- S-decorated bcc Mo Σ11(332)[1-10] symmetric tilt GB, GB solute coverage = 1.07 atoms nm⁻²: GGA-PBEsol (remark: the same calculation in r2SCAN missed its lab check) energy change on moving the solute from its most stable bulk Mo site to the most stable segregation site (negative if bound) -1.93 eV